bare NiAl(110), ordered monolayer of the carboxylic acid C11H5F17O2 (R-COOH → RCOO* + ½ H2, R = 1H,1H,2H,2H-perfluorodecyl), 3.46 molecules per nm², 2 per cell by optB88-vdW on rev-vdW-DF2 geometries (remark: this kind of calculation missed its lab check; such changes were mostly too negative; noisy by about 0.05 eV) → coating-induced work function change 0.11 eV
HfZrO4 (Pc), La_Zr–La_Zr pair, polar orthorhombic phase, Hf and Zr in alternate (001) planes, charge -1, spin 1/2, about C1 symmetry, nucleus: O with 2 Hf at 2.08 to 2.13 Å and 2 La at 2.30 to 2.39 Å, 4.59 Å from the atom with the most spin by r2SCAN on HSE06 geometries (remark: this charge is never the stable one) → oxygen-17 quadrupole coupling constant (QCC) -1.88 MHz, spin-up minus spin-down electron count in the atom's Voronoi cell 0.027 electrons
gallium zinc oxide (amorphous, 1 Ga per 2 Zn), Zn atom (bonded to 4 O; 3.24 Å from the defect) at interstitial H (charge -1; as H on metal; nearest metals Zn at 1.6 Å, Zn at 2.0 Å, Zn at 2.7 Å, Zn at 2.9 Å and Zn at 3.0 Å) by LAK on r2SCAN geometries (remark: such values missed their lab check; a learned potential made the glass; usually not the lowest form at this charge; includes a lasting rearrangement of the glass) → nuclear quadrupole coupling constant C_Q of ⁶⁷Zn 37.5 MHz
gaseous GeH2ClSiCl3 by ωB97X-D3(BJ) → dipole moment μ 1.72 D
Ga_Si near the SiO2/Al0.25Ga0.75N polar-face interfaces, 2.0 Å into the amorphous SiO2 from interface 2, the N face, (000-1), of Al0.25Ga0.75N against SiO2, at a site bonded to 1 N + 3 O, Fermi level at the VBM of Al0.25Ga0.75N, against α-Ga and Si by HSE06 (remark: one site in one model; a hybrid's energy for a metal is a doubtful reference; not checked against measurements) → E_form(q = 0) 4.22 eV, E_form(q = -1) 5.43 eV
tetragonal TiO2 (I41/amd), anatase, pulled along [001] with all other stresses relaxed to zero by r²SCAN (remark: past the first instability in r2SCAN) → elastic strain energy per atom under a tensile strain of 17.5% 106.3 meV/atom, elastic strain energy per atom under a tensile strain of 20% 133.8 meV/atom, elastic strain energy per atom under a tensile strain of 22.5% 161.7 meV/atom, elastic strain energy per atom under a tensile strain of 25% 189.1 meV/atom
interstitial H near the interface of HfO2 on Si(001), 0.2 Å into the Si from interface 1, the upper (001) face of Si against HfO2, bonded to 1 O at charge +1, bonded to 2 Hf at charge -1, Fermi level at the VBM of Si, against H2 molecules by HISS (remark: one site in one model; its rebonding leaves an atom further out short of a bond; not checked against measurements) → E_form(q = 0) 1.52 eV
short-circuited MIM structure (insulator: wurtzite AlN(0001), electrodes: TaC(110)), 8 cation planes thick, rock-salt TaC strained to fit the film, abrupt single-domain model, at the interface that the polarization points toward by r2SCAN+rVV10 (remark: not checked against measurements; an electrode reconstructed) → d(outermost film cations–first electrode plane) 2.23 Å, buckling Δz of the first electrode plane 0.40 Å, Bader charge per unit area of the electrode half nearer the interface -5.18 e/nm², mean N Bader charge (outermost N sites of the film) -2.38 e, maximum protrusion of film nitrogen beyond the film's outermost cations -0.42 Å
gaseous Ru(CH3S)Cp(CO)2 by ωB97X-D3(BJ) → dipole moment μ 4.64 D
outward P diffusion at Pd(111), 1.7 P atoms/nm², from the most stable subsurface site within 2.15 Å of the surface to the most stable surface site by r2SCAN+rVV10 on rescaled rev-vdW-DF2 geometries (remark: not checked against measurements) → effective barrier for the overall process, ZPE not included 1.31 eV
low quartz (SiO2), O_i–Hf_Si pair, charge +2, spin 1, about C1 symmetry, nucleus: O with 1 Si at 1.62 Å and 1 Hf at 1.93 Å, 2.57 Å from the atom with the most spin by HSE06 → ¹⁷O A-tensor eigenvalue of smallest magnitude -1.98 MHz, principal component of A(¹⁷O) with the second-largest magnitude -2.38 MHz, principal component of A(¹⁷O) with the largest absolute value -10.4 MHz, core-polarization contribution to the ¹⁷O isotropic hyperfine coupling constant 2.08 MHz
H at an interstitial site in amorphous In-Si oxide (In:Si = 5:1 at. ratio), number of atoms: 155, sample index: 3, Fermi level: CBM, reference: ½H2 by HSE06 (relaxed in HSE06) (remark: a learned potential made the glass; not checked against measurements) → formation energy of the most favorable site in the +1 charge state -1.30 eV, formation energy of the charge -1 defect at its most stable site, with only hydrides counted in the -1 state 0.18 eV
hydroxylated monoclinic HfO2(001), with 7.6 bridging OH per nm², band of the bend of OH bonded to two Hf (the 2nd highest in wavenumber of 4 such; one mode per cell) at the reacting site after the step O-H* + O-HfCl3* → (O)2HfCl2* + HCl (earlier: HfCl4 binds at O-H and loses Cl as HCl; one surface proton had also moved), 1.1 nm² cell by GGA-PBEsol (remark: not checked against measurements; the product may have lower forms) → infrared band strength per cell for out-of-plane polarisation 22 km/mol
amorphous In-Ga-Zn oxide (In:Ga:Zn = 2:1:2), O atom (bonded to 1 In and 2 Ga; 3.81 Å from the defect) at an O vacancy (charge +2; the missing O was bonded to 2 In and 1 Ga; nearest metals Ga at 2.0 Å, In at 2.4 Å, In at 2.4 Å, Zn at 3.1 Å and Ga at 3.3 Å) by LAK on r2SCAN geometries (remark: such values missed their lab check; a learned potential made the glass) → oxygen-17 quadrupolar coupling C_Q 5.30 MHz
GaN, point defect Pt_Ga, charge -1, spin 1, about C3v symmetry, nucleus: Ga with 4 N at 1.90 to 1.96 Å, 3.03 Å from the atom with the most spin, mean of 3 alike by PBEsol on HSE06 geometries → CQ(⁶⁹Ga) -11.7 MHz, spin-up minus spin-down electron count in the atom's Voronoi cell 0.010 electrons
O vacancy with added H near the interface of nitrided SiO2 on the polar faces of 4H-SiC, 0.6 Å into the amorphous SiO2 from interface 2, the C face, (000-1), of 4H-SiC against nitrided SiO2 by r²SCAN (remark: one site in one model; the passivant doesn't stay bonded at the defect; this method missed its lab check) → N–H bond length in charge state +1 1.032 Å, nitrogen–hydrogen harmonic stretching wavenumber, charge state +1 3309 cm^-1, anharmonic N-H stretch vibration wavenumber, q = +1 3156 cm^-1, N-D stretch frequency in the harmonic approximation, charge state +1 2418 cm^-1, ν_anh(N-D), charge +1 2336 cm^-1